Simulation summary

compound	symmetry	theory	result
rhombohedral Np₃Li₄Se₈	R-3m, No. 166	HSE06 hybrid DFT	calculated minimum direct band gap 1.95 eV
orthorhombic GaZn₅Ba₆	Cmmm, No. 65	r2SCAN meta-GGA	absorptive part of the interband relative permittivity at 3 eV 3.5; absorptive part of the interband relative permittivity at 5 eV 2.9